YAgSi in P-62m by r²SCAN => formation energy per atom -0.66 eV/atom